Measurements on undoped AlP (zincblende, F-43m) find a band gap of 2.45 eV (298 K, indirect). When a neutral P interstitial in wurtzite AlP (P63mc) (36-atom cell) is calculated with HSE06 (remark: doubtful), the calculated largest energy gap near the Fermi level is 0.796 eV and the total spin magnetic moment of the cell is 1 μB.
We ran MACE-MPA-0 (machine-learned potential) on C₂SiTa (#156) and found that its cell volume per atom is 13 Å³ per atom.
When aluminum antimonide (#166) is calculated with LDA, the DOS within ~0.2 eV of EF is 0.455 states/eV per atom and the average electron speed at the Fermi level is 10.46 10⁵ m/s.
We ran PBE+D3 on Al₂GaInO₈Si (#8) and found that its electron band mass is 0.36 m_0.
In experiments on bulk GeO2 (rutile, P42/mnm), the optical gap is 5.35 eV (direct-allowed transition). When the alpha-PbO2-type germania(1 0 0) surface (#60) (6.5 Å slab) is calculated with PBEsol, the calculated Eg is 2.0 eV.
We ran PBE on the (10-10) surface of InGaBiI (P63mc) (13.2 Å film) and found that its ionisation energy is 4.8 eV.
Measurements on ZnS0.5Te0.5 (alloy) find a band gap of 2.36 eV. We ran PBE+D4+U on STeZn₂ (#160) and found that its calculated largest energy gap near the Fermi level is 0.513 eV and its calculated E_LUMO − E_HOMO is 0.513 eV.
We ran HSE06@PBE on a sheet of Cl₆GeZn (#5) (N = 2 layers) and found that its calculated Eg is 4.0 eV.
When a neutral Ga antisite on the Al site (next to 1 As and 3 P) in Al₂As₂GaP (#156) (24-atom simulation cell, with respect to the elemental phases) is calculated with PW91 (remark: doubtful: it includes the strain energy of another functional's geometry), the E_f is 0.5 eV.
When the (100) surface of HfW (Cmmm) (8.3 Å film) is calculated with MACE-MPA-0 (machine-learned potential), the E_surf is 2.1 J/m^2.
We ran PBE on a (110) film of NiPt (film thickness ~8 Å, {100}-oriented with respect to the parent cubic axes) and found that its electron work function is 5.3 eV.
We ran PBEsol on the (010) surface of In2GaN2As (Imm2) (3.7 Å film) and found that its electron work function is 3.7 eV.